DFT results

r2SCAN run on Mn6TiV5 (Cmmm) finished: Ti 3d contribution to N(EF) in states per eV per Ti atom = 0.84, V 3d contribution to N(EF) in states per eV per V atom = 0.35, Mn 3d contribution to N(EF) in states per eV per Mn atom = 0.41
r2SCAN run on MgMn3P4Ru3 (P-6m2) finished: Mn 3d contribution to N(EF) in states per eV per Mn atom = 0.47, Ru 4d contribution to N(EF) in states per eV per Ru atom = 0.89, P 3p contribution to N(EF) in states per eV per P atom = 0.28
r2SCAN run on Ir2Rh (Immm) finished: Rh 4d contribution to N(EF) in states per eV per Rh atom = 0.85, Ir 5d contribution to N(EF) in states per eV per Ir atom = 0.88
r2SCAN run on Ti2MnAl3 (P63/mmc) finished: Ti 3d contribution to N(EF) in states per eV per Ti atom = 0.80, Mn 3d contribution to N(EF) in states per eV per Mn atom = 0.42, Al 3p contribution to N(EF) in states per eV per Al atom = 0.093
r2SCAN run on V3W3Mo (P-1) finished: V 3d contribution to N(EF) in states per eV per V atom = 0.78, W 5d contribution to N(EF) in states per eV per W atom = 0.30, Mo 4d contribution to N(EF) in states per eV per Mo atom = 0.31
r2SCAN run on AlLi2Pd (F-43m) finished: Pd 4d contribution to N(EF) in states per eV per Pd atom = 0.22, Al 3p contribution to N(EF) in states per eV per Al atom = 0.83
r2SCAN run on CuS2Y4 (Cmcm) finished: Y 4d contribution to N(EF) in states per eV per Y atom = 0.63, Cu 3d contribution to N(EF) in states per eV per Cu atom = 0.088, S 3p contribution to N(EF) in states per eV per S atom = 0.052
r2SCAN+rVV10 run on SrBi (C2/m) finished: Sr 4d contribution to N(EF) in states per eV per Sr atom = 0.12, Bi 6s contribution to N(EF) in states per eV per Bi atom = 0.015, Bi 6p contribution to N(EF) in states per eV per Bi atom = 0.26
r2SCAN run on Mg2ScZn3 (P4/mmm) finished: Sc 3d contribution to N(EF) in states per eV per Sc atom = 1.07, Zn 3d contribution to N(EF) in states per eV per Zn atom = 0.008
r2SCAN run on AuNi2Y3 (P4/mmm) finished: Y 4d contribution to N(EF) in states per eV per Y atom = 0.64, Ni 3d contribution to N(EF) in states per eV per Ni atom = 0.51, Au 5d contribution to N(EF) in states per eV per Au atom = 0.080
r2SCAN+rVV10 run on Ba2GaNZn (P2_1/m) finished: Ba 5d contribution to N(EF) in states per eV per Ba atom = 0.28, Zn 3d contribution to N(EF) in states per eV per Zn atom = 0.020, Ga 4s contribution to N(EF) in states per eV per Ga atom = 0.024, Ga 4p contribution to N(EF) in states per eV per Ga atom = 1.11, N 2p contribution to N(EF) in states per eV per N atom = 0.21
r2SCAN run on ScYZn4 (Immm) finished: Y 4d contribution to N(EF) in states per eV per Y atom = 1.13, Sc 3d contribution to N(EF) in states per eV per Sc atom = 1.12, Zn 3d contribution to N(EF) in states per eV per Zn atom = 0.013
r2SCAN run on ScNiRhSn (F-43m) finished: Sc 3d contribution to N(EF) in states per eV per Sc atom = 0.34, Ni 3d contribution to N(EF) in states per eV per Ni atom = 0.59, Rh 4d contribution to N(EF) in states per eV per Rh atom = 0.54, Sn 5s contribution to N(EF) in states per eV per Sn atom = 0.028, Sn 5p contribution to N(EF) in states per eV per Sn atom = 0.30
r2SCAN run on RuSnTi (Pnma) finished: Ti 3d contribution to N(EF) in states per eV per Ti atom = 0.55, Ru 4d contribution to N(EF) in states per eV per Ru atom = 0.49, Sn 5s contribution to N(EF) in states per eV per Sn atom = 0.026, Sn 5p contribution to N(EF) in states per eV per Sn atom = 0.12
r2SCAN+U run on CaFeMn2O10Sr3 (I4mm) finished: Sr 4d contribution to N(EF) in states per eV per Sr atom = 0.003, Ca 3d contribution to N(EF) in states per eV per Ca atom = 0.007, Mn 3d contribution to N(EF) in states per eV per Mn atom = 0.12, Fe 3d contribution to N(EF) in states per eV per Fe atom = 0.31, O 2p contribution to N(EF) in states per eV per O atom = 0.14
r2SCAN+rVV10 run on Bi4CuLa2Ni (P-4m2) finished: La 5d contribution to N(EF) in states per eV per La atom = 0.41, La 4f contribution to N(EF) in states per eV per La atom = 0.11, Ni 3d contribution to N(EF) in states per eV per Ni atom = 0.85, Cu 3d contribution to N(EF) in states per eV per Cu atom = 0.11, Bi 6s contribution to N(EF) in states per eV per Bi atom = 0.021, Bi 6p contribution to N(EF) in states per eV per Bi atom = 0.36